Relaxed structures from a DFT study of Te on C's site at the intrinsic stacking fault on (111) in C (Fd-3m)

They can include metastable forms, forms that only their symmetry keeps from distorting, and reference structures, such as a clean host or a free molecule. Many lattices were held, and may come from another functional. Learned potentials proposed many of the starting structures, and made any amorphous part.

A periodic cell with the fault and a point defect at one site (263 C and 1 Te atoms), relaxed in r2SCAN:
264
Lattice="7.5537 -4.3611 0 0 8.7223 0 0 0 22.6721" pbc="T T T"
Te 7.392 4.453 0.105
C 3.794 -2.19 1.515
C 6.316 -2.229 1.504
C 2.553 -0.008 1.55
C 5.057 -0.015 1.521
C 1.29 2.165 1.549
C 3.805 2.178 1.523
C 6.325 2.163 1.549
C 0.017 4.339 1.523
C 2.542 4.351 1.521
C 5.089 4.368 1.504
C 1.284 6.516 1.55
C 5.065 -2.924 2.03
C 6.323 -0.754 2.031
C 3.809 -0.741 2.046
C 0.108 -0.061 2.016
C 5.062 1.44 2.047
C 1.284 3.62 2.047
C 3.815 3.624 2.031
C 2.547 5.795 2.046
C 2.552 1.444 2.053
C 0.026 5.791 2.053
C 1.348 -0.778 2.177
C 0.049 1.443 2.177
C 6.329 3.598 2.177
C 5.071 -2.927 3.59
C 3.816 -0.749 3.602
C 6.328 -0.749 3.591
C 2.556 1.437 3.606
C 5.065 1.434 3.599
C 1.291 3.62 3.599
C 3.813 3.617 3.591
C 0.034 5.791 3.606
C 2.557 5.792 3.602
C 1.349 -0.779 3.684
C 0.043 1.46 3.673
C 6.311 3.594 3.674
C 6.324 -3.651 4.142
C 5.073 -1.474 4.106
C 3.811 0.706 4.113
C 6.325 0.705 4.108
C 0.035 2.906 4.141
C 2.552 2.893 4.108
C 5.055 2.879 4.141
C 1.294 5.069 4.113
C 3.813 5.067 4.106
C 2.581 -1.49 4.159
C 1.312 0.707 4.156
C 0.044 7.233 4.156
C 6.321 -3.649 5.667
C 2.567 -1.482 5.68
C 5.068 -1.472 5.653
C 1.3 0.71 5.676
C 3.808 0.708 5.656
C 6.323 0.708 5.653
C 0.03 2.903 5.668
C 2.548 2.893 5.653
C 5.055 2.884 5.668
C 1.291 5.071 5.656
C 3.809 5.069 5.653
C 0.035 7.242 5.676
C 3.814 -2.202 6.178
C 6.323 -2.193 6.173
C 0.031 -0.018 6.175
C 2.555 -0.02 6.181
C 5.065 -0.017 6.165
C 1.29 2.169 6.174
C 3.801 2.162 6.173
C 6.321 2.16 6.174
C 2.547 4.345 6.165
C 5.061 4.343 6.173
C 0.028 4.35 6.173
C 1.295 6.52 6.181
C 3.805 -2.197 7.71
C 6.317 -2.191 7.706
C 0.023 -0.013 7.707
C 2.544 -0.014 7.71
C 5.058 -0.013 7.703
C 1.282 2.171 7.706
C 3.796 2.166 7.706
C 6.315 2.166 7.706
C 2.541 4.349 7.703
C 5.056 4.348 7.706
C 0.022 4.352 7.707
C 1.284 6.526 7.71
C 5.058 -2.92 8.22
C 1.281 -0.739 8.218
C 3.8 -0.74 8.218
C 6.315 -0.737 8.216
C 0.02 1.444 8.216
C 2.538 1.442 8.219
C 5.054 1.441 8.216
C 1.279 3.625 8.216
C 3.796 3.622 8.216
C 6.314 3.622 8.216
C 0.02 5.804 8.219
C 2.541 5.802 8.218
C 1.272 -0.734 9.749
C 3.791 -0.735 9.749
C 6.307 -0.733 9.749
C 0.013 1.447 9.748
C 2.53 1.447 9.749
C 5.048 1.446 9.748
C 1.272 3.628 9.748
C 3.789 3.627 9.749
C 6.307 3.627 9.748
C 0.012 5.808 9.75
C 2.532 5.807 9.749
C 5.05 -2.915 9.75
C 6.306 -3.64 10.264
C 2.529 -1.46 10.264
C 5.047 -1.46 10.265
C 1.269 0.721 10.264
C 3.787 0.721 10.264
C 6.305 0.721 10.264
C 0.01 2.902 10.263
C 2.528 2.902 10.264
C 5.046 2.901 10.263
C 1.27 5.083 10.264
C 3.788 5.082 10.265
C 0.01 7.263 10.264
C 6.297 -3.635 11.819
C 2.519 -1.454 11.818
C 5.038 -1.454 11.819
C 1.26 0.727 11.818
C 3.778 0.726 11.819
C 6.296 0.727 11.819
C 0.002 2.907 11.818
C 2.519 2.907 11.819
C 5.037 2.907 11.818
C 1.26 5.088 11.819
C 3.778 5.087 11.819
C 0.001 7.268 11.818
C 5.035 -2.907 12.338
C 7.553 -2.906 12.337
C 1.257 -0.725 12.337
C 3.776 -0.726 12.337
C 6.294 -0.726 12.338
C 2.517 1.455 12.338
C 5.035 1.454 12.338
C 7.553 1.455 12.338
C 1.258 3.635 12.338
C 3.776 3.635 12.337
C 6.294 3.635 12.338
C 2.517 5.816 12.337
C 5.026 -2.901 13.893
C 7.544 -2.901 13.892
C 1.248 -0.72 13.891
C 3.766 -0.72 13.891
C 6.285 -0.721 13.892
C 2.508 1.46 13.893
C 5.026 1.46 13.892
C 7.544 1.46 13.893
C 1.25 3.64 13.892
C 3.767 3.64 13.892
C 6.285 3.64 13.892
C 2.507 5.821 13.891
C 6.283 -3.627 14.408
C 2.503 -1.444 14.404
C 5.023 -1.445 14.406
C 7.542 -1.446 14.406
C 1.246 0.735 14.408
C 3.765 0.734 14.407
C 6.283 0.734 14.408
C 2.507 2.915 14.407
C 5.024 2.914 14.406
C 7.541 2.915 14.408
C 1.247 5.096 14.407
C 3.764 5.095 14.406
C 6.276 -3.623 15.94
C 2.494 -1.439 15.932
C 5.014 -1.44 15.936
C 7.536 -1.442 15.937
C 1.239 0.739 15.94
C 3.758 0.739 15.939
C 6.276 0.737 15.939
C 2.5 2.919 15.939
C 5.017 2.918 15.937
C 7.534 2.919 15.94
C 1.239 5.099 15.939
C 3.755 5.1 15.936
C 3.746 -2.162 16.438
C 6.274 -2.166 16.446
C 2.495 0.014 16.449
C 7.533 0.009 16.449
C 1.239 2.194 16.45
C 3.759 2.194 16.449
C 6.274 2.191 16.45
C 5.013 4.373 16.447
C 1.235 6.555 16.449
C 7.533 -4.349 16.453
C 5.014 0.013 16.45
C 2.496 4.374 16.451
C 7.527 -4.345 17.99
C 3.733 -2.155 17.96
C 6.262 -2.16 17.976
C 2.491 0.02 17.983
C 5.008 0.017 17.986
C 7.528 0.01 17.982
C 1.236 2.199 17.984
C 3.756 2.199 17.982
C 6.268 2.192 17.984
C 2.49 4.377 17.986
C 5.002 4.38 17.977
C 1.229 6.556 17.983
C 4.977 -2.873 18.453
C 7.528 -2.886 18.493
C 1.232 -0.711 18.502
C 3.741 -0.704 18.491
C 6.266 -0.711 18.497
C 2.501 1.477 18.489
C 5.01 1.469 18.5
C 7.525 1.457 18.489
C 1.234 3.649 18.5
C 6.264 3.647 18.493
C 3.749 3.652 18.497
C 2.481 5.835 18.491
C 4.958 -2.862 19.953
C 7.518 -2.876 20.026
C 1.237 -0.714 20.046
C 3.741 -0.699 20.031
C 6.259 -0.708 20.036
C 7.523 1.448 20.018
C 2.508 1.484 20.018
C 5.01 1.469 20.043
C 1.233 3.649 20.043
C 6.25 3.65 20.026
C 3.743 3.657 20.036
C 2.476 5.833 20.031
C 6.189 -3.573 20.45
C 4.983 -1.418 20.529
C 1.266 0.762 20.528
C 7.528 2.884 20.527
C 3.719 5.116 20.529
C 2.491 -1.438 20.559
C 7.526 -1.434 20.553
C 3.757 0.748 20.558
C 6.264 0.734 20.559
C 2.496 2.93 20.559
C 5.005 2.922 20.553
C 1.231 5.095 20.558
C 5.92 -3.417 21.858
C 1.444 0.843 22.036
C 7.546 2.688 22.035
C 2.499 -1.443 22.113
C 4.971 -1.395 22.09
C 7.526 -1.443 22.097
C 3.792 0.749 22.122
C 6.262 0.703 22.121
C 2.522 2.948 22.121
C 5.013 2.927 22.097
C 1.248 5.064 22.122
C 3.694 5.115 22.09
C 3.746 -2.162 22.625
C 6.194 -2.11 22.567
C 2.56 0.016 22.638
C 5.016 0.016 22.631
C 7.538 -0.006 22.638
C 6.268 2.137 22.636
C 1.283 2.226 22.636
C 3.775 2.198 22.637
C 2.495 4.371 22.631
C 4.924 4.414 22.568
C 1.266 6.497 22.637

A periodic cell with the fault and a point defect at one site (263 C and 1 Te atoms), relaxed in r2SCAN:
264
Lattice="7.5537 -4.3611 0 0 8.7223 0 0 0 22.6721" pbc="T T T"
C 3.782 -2.178 1.506
C 6.3 -2.178 1.507
C 0.006 0.003 1.506
C 2.523 0.002 1.506
C 5.041 0.003 1.506
C 1.264 2.183 1.506
C 3.783 2.183 1.506
C 6.301 2.183 1.505
C 0.005 4.363 1.506
C 2.524 4.363 1.506
C 5.042 4.364 1.505
C 1.265 6.544 1.507
C 5.042 -2.904 2.018
C 1.266 -0.724 2.018
C 3.783 -0.724 2.017
C 6.301 -0.724 2.018
C 0.006 1.457 2.018
C 2.525 1.457 2.017
C 5.044 1.457 2.017
C 1.265 3.637 2.017
C 3.784 3.638 2.017
C 6.303 3.638 2.016
C 0.007 5.817 2.018
C 2.525 5.817 2.018
C 5.045 -2.902 3.554
C 1.269 -0.723 3.554
C 3.787 -0.722 3.551
C 6.304 -0.721 3.554
C 0.009 1.459 3.554
C 2.529 1.459 3.553
C 5.048 1.46 3.552
C 1.269 3.639 3.551
C 3.789 3.64 3.552
C 6.307 3.64 3.551
C 0.01 5.819 3.554
C 2.528 5.818 3.554
C 6.305 -3.628 4.065
C 2.53 -1.45 4.064
C 5.044 -1.447 4.064
C 1.27 0.732 4.065
C 3.791 0.733 4.062
C 6.306 0.733 4.068
C 0.01 2.914 4.064
C 2.531 2.915 4.062
C 5.052 2.916 4.062
C 1.27 5.09 4.064
C 3.789 5.093 4.068
C 0.011 7.273 4.065
C 6.307 -3.625 5.601
C 2.533 -1.45 5.599
C 5.046 -1.444 5.6
C 1.274 0.734 5.6
C 3.797 0.736 5.595
C 6.309 0.735 5.608
C 0.012 2.917 5.599
C 2.537 2.918 5.595
C 5.058 2.919 5.596
C 1.273 5.09 5.6
C 3.792 5.095 5.608
C 0.015 7.273 5.601
C 3.791 -2.174 6.118
C 6.301 -2.167 6.107
C 0.012 0.006 6.111
C 2.54 0.006 6.103
C 5.05 0.009 6.117
C 1.276 2.195 6.103
C 3.808 2.197 6.096
C 6.313 2.19 6.12
C 0.014 4.368 6.118
C 2.534 4.367 6.117
C 5.054 4.37 6.12
C 1.275 6.539 6.107
C 6.298 -2.162 7.636
C 0.013 0.006 7.644
C 2.549 0.008 7.629
C 1.282 2.201 7.629
C 3.819 2.204 7.619
C 1.278 6.533 7.636
C 3.792 -2.174 7.662
C 5.052 0.011 7.661
C 6.317 2.19 7.667
C 0.014 4.369 7.662
C 2.537 4.368 7.661
C 5.056 4.373 7.667
C 7.55 -2.879 8.12
C 2.583 1.49 8.1
C 1.283 7.976 8.12
C 5.051 -2.895 8.177
C 3.794 -0.72 8.172
C 6.306 -0.716 8.173
C 5.059 1.467 8.17
C 1.275 3.643 8.172
C 3.801 3.646 8.17
C 6.315 3.645 8.189
C 0.019 5.82 8.177
C 2.534 5.817 8.173
C 1.295 -0.735 9.627
C 0.012 1.487 9.627
C 2.591 1.495 9.606
C 5.049 -2.893 9.725
C 3.792 -0.722 9.725
C 6.301 -0.716 9.721
C 5.057 1.465 9.72
C 1.271 3.643 9.725
C 3.798 3.646 9.72
C 0.02 5.818 9.725
C 2.531 5.813 9.721
C 1.353 0.78 9.84
C 6.316 3.645 9.751
C 2.532 -1.462 10.236
C 5.04 -1.446 10.249
C 3.799 0.739 10.227
C 6.304 0.737 10.244
C 0.001 2.922 10.236
C 2.54 2.919 10.227
C 1.269 5.086 10.249
C 3.791 5.09 10.244
C 6.322 -3.621 10.266
C 5.053 2.916 10.254
C 0.026 7.284 10.266
Te 1.036 0.597 11.725
C 5.006 -1.444 11.826
C 7.476 -1.374 11.847
C 3.801 0.738 11.819
C 6.264 0.732 11.82
C 2.54 2.922 11.819
C 5.04 2.909 11.829
C 1.253 5.056 11.826
C 3.766 5.058 11.82
C 2.549 7.16 11.846
C 7.548 2.793 11.864
C 6.193 5.139 11.864
C 6.239 -0.67 12.345
C 5.047 1.462 12.344
C 3.79 3.639 12.344
C 2.54 5.737 12.345
C 3.764 -0.736 12.354
C 7.52 1.375 12.363
C 2.65 1.529 12.402
C 1.245 3.627 12.354
C 6.297 3.635 12.373
C 4.951 5.824 12.363
C 7.205 -2.659 12.533
C 1.301 7.568 12.533
C 3.763 -0.733 13.928
C 6.267 -0.709 13.929
C 7.532 1.421 13.931
C 2.529 1.46 13.943
C 5.03 1.453 13.922
C 1.247 3.625 13.928
C 3.774 3.629 13.922
C 6.29 3.631 13.936
C 2.52 5.781 13.929
C 4.997 5.812 13.932
C 7.464 -2.852 13.978
C 1.263 7.889 13.977
C 5.018 -1.456 14.445
C 1.241 0.715 14.429
C 5.028 2.902 14.443
C 1.249 5.072 14.445
C 7.527 -1.429 14.477
C 3.773 0.722 14.45
C 6.274 0.723 14.455
C 2.512 2.906 14.45
C 7.533 2.874 14.474
C 3.764 5.071 14.455
C 6.256 5.086 14.474
C 2.527 7.232 14.477
C 5.025 -1.458 15.987
C 7.54 -1.443 16
C 1.246 0.719 15.973
C 3.77 0.72 15.986
C 6.28 0.723 15.992
C 2.509 2.904 15.986
C 5.026 2.901 15.986
C 7.537 2.892 15.997
C 1.25 5.08 15.987
C 3.766 5.076 15.992
C 6.273 5.08 15.997
C 2.521 7.251 16
C 6.283 -2.182 16.504
C 2.51 -0.008 16.494
C 5.026 -0.006 16.502
C 7.543 0.001 16.508
C 1.249 2.177 16.494
C 3.768 2.175 16.497
C 6.281 2.173 16.507
C 2.508 4.354 16.502
C 5.022 4.352 16.507
C 7.541 4.353 16.495
C 1.252 6.531 16.504
C 3.773 6.531 16.508
C 6.287 -2.183 18.038
C 2.511 -0.004 18.033
C 5.028 -0.005 18.038
C 7.547 0 18.041
C 1.252 2.176 18.033
C 3.77 2.176 18.035
C 6.286 2.176 18.04
C 2.511 4.356 18.038
C 5.027 4.355 18.04
C 7.547 4.357 18.034
C 1.253 6.536 18.038
C 3.774 6.535 18.041
C 7.548 -2.911 18.546
C 3.771 -0.731 18.548
C 2.512 1.45 18.545
C 5.029 1.449 18.55
C 1.253 3.631 18.548
C 3.77 3.629 18.55
C 6.288 3.63 18.549
C 1.253 7.992 18.546
C 6.288 -0.729 18.55
C 7.547 1.451 18.552
C 2.513 5.81 18.55
C 5.031 5.81 18.552
C 7.551 -2.91 20.083
C 3.773 -0.729 20.084
C 6.291 -0.729 20.085
C 2.515 1.451 20.083
C 5.032 1.451 20.085
C 7.551 1.452 20.086
C 1.256 3.632 20.084
C 3.773 3.631 20.085
C 6.292 3.632 20.084
C 2.515 5.812 20.085
C 5.033 5.812 20.086
C 1.256 7.993 20.083
C 5.034 -1.456 20.596
C 7.552 -1.456 20.595
C 1.257 0.725 20.594
C 3.774 0.725 20.595
C 6.292 0.725 20.596
C 2.515 2.905 20.595
C 5.033 2.905 20.596
C 7.552 2.906 20.596
C 1.257 5.086 20.596
C 3.775 5.086 20.596
C 6.293 5.086 20.596
C 2.516 7.267 20.595
C 6.296 -3.634 22.131
C 2.519 -1.454 22.131
C 5.037 -1.454 22.131
C 1.26 0.727 22.13
C 3.778 0.727 22.131
C 6.296 0.727 22.131
C 0.001 2.907 22.131
C 2.519 2.907 22.131
C 5.037 2.907 22.131
C 1.26 5.088 22.131
C 3.778 5.088 22.131
C 0.001 7.269 22.131
C 3.779 -2.18 22.642
C 6.297 -2.18 22.643
C 0.003 0.001 22.642
C 2.52 0.001 22.642
C 5.038 0.001 22.642
C 1.261 2.181 22.642
C 3.779 2.181 22.642
C 6.297 2.181 22.642
C 0.002 4.362 22.642
C 2.52 4.361 22.642
C 5.038 4.362 22.642
C 1.261 6.542 22.643

A periodic cell with the fault and a point defect at one site (263 C and 1 Te atoms), relaxed in r2SCAN:
264
Lattice="7.5537 -4.3611 0 0 8.7223 0 0 0 22.6721" pbc="T T T"
C 6.293 -2.183 1.509
C 2.516 -0.003 1.508
C 5.034 -0.003 1.508
C 7.552 -0.003 1.508
C 1.257 2.177 1.508
C 3.775 2.178 1.509
C 6.293 2.178 1.508
C 2.516 4.358 1.508
C 5.034 4.358 1.508
C 7.552 4.358 1.508
C 1.257 6.538 1.509
C 3.775 6.539 1.508
C 7.552 -2.911 2.021
C 3.774 -0.729 2.02
C 6.292 -0.73 2.021
C 2.516 1.451 2.021
C 5.034 1.451 2.021
C 7.552 1.45 2.021
C 1.257 3.63 2.02
C 3.775 3.631 2.021
C 6.293 3.631 2.02
C 2.516 5.811 2.021
C 5.033 5.812 2.021
C 1.257 7.992 2.021
C 7.551 -2.911 3.559
C 3.774 -0.73 3.558
C 6.291 -0.73 3.559
C 7.551 1.449 3.559
C 2.515 1.45 3.559
C 5.034 1.45 3.559
C 1.256 3.63 3.558
C 3.775 3.631 3.559
C 6.292 3.631 3.557
C 2.515 5.81 3.559
C 5.032 5.812 3.559
C 1.256 7.991 3.559
C 5.03 -1.456 4.07
C 7.55 -1.457 4.07
C 1.256 0.723 4.072
C 3.775 0.723 4.071
C 6.292 0.723 4.073
C 2.516 2.904 4.071
C 5.035 2.905 4.071
C 7.55 2.902 4.07
C 1.256 5.081 4.07
C 3.774 5.084 4.073
C 6.291 5.084 4.07
C 2.515 7.264 4.07
C 5.028 -1.456 5.607
C 7.548 -1.457 5.608
C 1.255 0.722 5.61
C 3.775 0.724 5.609
C 6.291 0.722 5.613
C 2.516 2.904 5.609
C 5.035 2.905 5.608
C 7.55 2.9 5.607
C 1.255 5.079 5.607
C 3.773 5.084 5.613
C 6.289 5.085 5.607
C 2.514 7.262 5.608
C 6.283 -2.181 6.114
C 2.516 -0.006 6.12
C 5.031 -0.003 6.126
C 7.55 -0.007 6.125
C 1.255 2.179 6.12
C 3.779 2.18 6.118
C 6.292 2.176 6.125
C 2.514 4.355 6.126
C 5.032 4.358 6.125
C 7.547 4.355 6.117
C 1.255 6.528 6.114
C 3.771 6.538 6.125
C 6.277 -2.178 7.645
C 1.254 6.522 7.645
C 2.518 -0.008 7.655
C 5.03 -0.002 7.669
C 7.549 -0.008 7.668
C 1.253 2.181 7.655
C 3.783 2.182 7.651
C 6.292 2.175 7.666
C 2.515 4.355 7.669
C 5.032 4.359 7.666
C 7.543 4.353 7.65
C 3.769 6.538 7.668
C 7.523 -2.899 8.143
C 2.532 1.46 8.148
C 1.253 7.961 8.143
C 3.771 -0.729 8.187
C 6.286 -0.731 8.179
C 7.55 1.443 8.177
C 5.035 1.453 8.181
C 1.256 3.627 8.186
C 3.777 3.631 8.18
C 6.29 3.63 8.18
C 2.512 5.806 8.179
C 5.026 5.814 8.177
C 7.515 -2.904 9.662
C 3.772 -0.727 9.739
C 6.285 -0.731 9.723
C 7.55 1.439 9.72
C 2.527 1.457 9.669
C 5.037 1.455 9.725
C 1.258 3.627 9.738
C 3.78 3.632 9.725
C 6.288 3.629 9.727
C 2.511 5.806 9.723
C 5.022 5.816 9.72
C 1.245 7.957 9.662
C 1.219 0.702 9.975
C 7.539 -1.457 10.246
C 6.296 0.719 10.244
C 5.041 2.909 10.25
C 7.545 2.884 10.238
C 3.772 5.09 10.244
C 6.272 5.089 10.238
C 2.51 7.255 10.246
C 5.026 -1.453 10.252
C 3.783 0.735 10.253
C 2.529 2.906 10.253
C 1.256 5.076 10.252
C 5.015 -1.439 11.825
C 7.488 -1.415 11.832
C 6.321 0.715 11.815
C 3.899 0.768 11.84
C 7.524 2.817 11.821
C 5.071 2.926 11.823
C 2.616 2.989 11.84
C 1.263 5.061 11.825
C 3.781 5.113 11.815
C 6.203 5.105 11.821
C 2.52 7.189 11.833
Te 1.36 0.783 11.915
C 6.263 -0.694 12.346
C 7.544 1.39 12.343
C 5.135 1.46 12.348
C 3.833 3.714 12.348
C 2.533 5.768 12.346
C 4.977 5.835 12.343
C 7.258 -2.784 12.431
C 3.769 -0.714 12.363
C 1.268 3.618 12.362
C 6.296 3.634 12.351
C 1.219 7.675 12.431
C 3.061 1.766 12.553
C 5.009 -2.891 13.924
C 3.77 -0.715 13.925
C 6.289 -0.72 13.923
C 5.104 1.449 13.93
C 2.816 1.624 13.899
C 1.268 3.62 13.925
C 6.295 3.633 13.924
C 3.808 3.693 13.93
C 0.002 5.781 13.924
C 2.522 5.804 13.923
C 7.462 -2.9 13.96
C 1.221 7.91 13.96
C 5.03 -1.446 14.438
C 1.177 0.677 14.384
C 5.054 2.916 14.439
C 1.264 5.076 14.438
C 7.544 -1.453 14.453
C 3.851 0.74 14.463
C 6.323 0.716 14.45
C 7.536 2.864 14.457
C 2.568 2.962 14.463
C 3.783 5.115 14.45
C 6.25 5.091 14.457
C 2.515 7.257 14.453
C 1.255 0.723 15.934
C 5.036 -1.451 15.982
C 3.796 0.728 15.985
C 6.304 0.722 15.988
C 0 2.91 15.982
C 2.53 2.921 15.985
C 5.043 2.91 15.982
C 7.546 2.895 15.987
C 1.263 5.085 15.982
C 3.779 5.096 15.988
C 6.282 5.085 15.987
C 2.522 7.265 15.982
C 3.779 -2.178 16.5
C 6.293 -2.181 16.495
C 2.52 0.003 16.471
C 5.044 -0.002 16.502
C 1.264 2.178 16.471
C 3.785 2.183 16.495
C 6.295 2.176 16.501
C 0.005 4.359 16.5
C 2.522 4.366 16.502
C 5.033 4.361 16.501
C 7.552 4.358 16.485
C 1.26 6.538 16.494
C 3.778 -2.18 18.035
C 6.295 -2.182 18.032
C 2.517 0.001 18.019
C 5.04 -0.002 18.035
C 1.261 2.176 18.019
C 3.78 2.18 18.032
C 6.294 2.177 18.036
C 0.003 4.359 18.034
C 2.519 4.363 18.035
C 5.035 4.359 18.036
C 1.26 6.54 18.032
C 0 8.72 18.025
C 5.036 -2.908 18.546
C 1.259 -0.727 18.538
C 3.776 -0.726 18.541
C 6.297 -0.729 18.546
C 0.002 1.451 18.538
C 2.518 1.452 18.537
C 5.037 1.452 18.547
C 1.261 3.631 18.541
C 3.777 3.633 18.547
C 6.295 3.632 18.544
C 0.001 5.813 18.546
C 2.519 5.815 18.547
C 3.775 -0.728 20.08
C 6.296 -0.73 20.082
C 0.001 1.451 20.078
C 2.517 1.451 20.078
C 5.036 1.451 20.083
C 1.259 3.63 20.08
C 3.777 3.632 20.083
C 6.295 3.632 20.081
C 0 5.813 20.082
C 2.518 5.814 20.083
C 5.036 5.813 20.082
C 1.259 7.994 20.078
C 5.035 -1.455 20.593
C 1.259 0.725 20.591
C 3.776 0.725 20.592
C 6.295 0.724 20.594
C 0 2.904 20.593
C 2.518 2.904 20.592
C 5.036 2.905 20.594
C 1.259 5.085 20.593
C 3.777 5.086 20.594
C 6.295 5.086 20.592
C 0 7.267 20.592
C 2.517 7.267 20.593
C 5.035 -1.456 22.131
C 1.258 0.724 22.129
C 3.775 0.725 22.13
C 6.294 0.724 22.131
C -0.001 2.904 22.13
C 2.517 2.904 22.13
C 5.035 2.905 22.131
C 1.258 5.085 22.131
C 3.776 5.086 22.131
C 6.294 5.086 22.13
C 0 7.266 22.13
C 2.517 7.267 22.13
C 6.294 -2.183 22.643
C 2.517 -0.002 22.643
C 5.034 -0.002 22.643
C 7.553 -0.003 22.643
C 1.258 2.177 22.642
C 3.776 2.178 22.643
C 6.294 2.178 22.643
C 2.517 4.358 22.643
C 5.035 4.359 22.643
C 1.258 6.539 22.643
C 3.776 6.539 22.643
C -0.001 8.72 22.642
